Computed values

With r2SCAN+rVV10, we obtain for a vacuum-separated Hf0.5Zr0.5O2 (001) slab containing 6 cation planes and constructed from the non-centrosymmetric orthorhombic structure (space group Pca2_1) (polar c axis, layer-by-layer Hf/Zr ordering, coverage of 2 H2O on each face with 1 H⁺ relocated from the positive to the negative face, both per 26 Å²) (remark: not checked against measurements) a surface stress component parallel to the 5.04 Å lattice vector (positive = tensile) of 0.12 N/m, a surface stress f⊥ (perpendicular to the 5.04 Å cell edge, positive for tension) of -1.33 N/m and a magnitude of the shear component of the surface stress along the 5.04 Å axis of 1.00 N/m. With r2SCAN+rVV10, we obtain for a substrate-free HfO2 film 8 cation layers thick, cut parallel to the (112) plane of the tetragonal P42/nmc crystal (hkl in the 3.6 × 3.6 × 5.2 Å cell setting, NH-for-O substitution at 3 per 36 Å² on each face) (remark: not checked against measurements) a surface stress component parallel to the 5.04 Å lattice vector (positive = tensile) of -3.67 N/m, a surface stress f⊥ (perpendicular to the 5.04 Å cell edge, positive for tension) of 8.58 N/m and a magnitude of the shear component of the surface stress along the 5.04 Å axis of 0.02 N/m.